a-InGaZnO4 functionalized with OH at 6.9 groups/nm², surface Zn atom (bonded to 3 O, and to S of the adsorbate; 3.3 Å below the adsorbate-free surface's top heavy atom) beside reacted H2S (split into SH (on Zn) and H (on O)), surface concentration Γ = 0.86 nm⁻²; PBEsol ΔSCF on r2SCAN+rVV10 geometries (remark: its lab check passed, but had no case like this; one small patch, and a learned potential made the glass; the surface is metastable, as it has a lower form; other products may be lower); Zn 2p3/2 binding energy shift relative to the substrate peak: 0.09 eV
bare wurtzite ZnO(10-10), surface Zn atom (bonded to 3 O, and to N of the adsorbate; 0.1 Å below the adsorbate-free surface's top heavy atom; one of 2 alike) beside the adsorbed product of the step Hf(NEtMe)4 → Hf(NEtMe)3* + NEtMe*, coverage 0.75 per nm²; HSE06 ΔSCF on r2SCAN+rVV10 geometries (remark: its lab check passed, but had no case like this; the product may have lower forms); Zn 2p3/2 binding energy shift relative to the substrate peak: 0.37 eV